{"compound": "amorphous SiO2 with 4.1 Si-CH3 groups/nm²", "system": "C atom (in C4F5; bonded to 2 F and C, and to C of the surface) of reacted hexafluorobutadiene (split into C5H3F5 (with CH3 from the slab, with no bond to the surface) and F (on Si)), surface concentration Γ = 0.69 nm⁻²", "method": "PBEsol ΔSCF on r2SCAN+rVV10 geometries", "remark": "its lab check passed, but had no case like this; one small patch, and a learned potential made the glass; other products may be lower", "EB(C 1s) (adsorbate-free surface E_vac = 0, calibrated to one experimental line) [eV]": 295.56}
{"compound": "bare Ru(0001)", "system": "C atom (bonded to 2 H and 2 C, and to Ru of the surface) of intact adsorbed 3-hexyne, coverage 0.99 per nm²", "method": "PBEsol ΔSCF on r2SCAN+rVV10 geometries", "remark": "its lab check passed, but had no case like this", "EB(C 1s) (EF = 0, calibrated to one experimental line) [eV]": 284.83}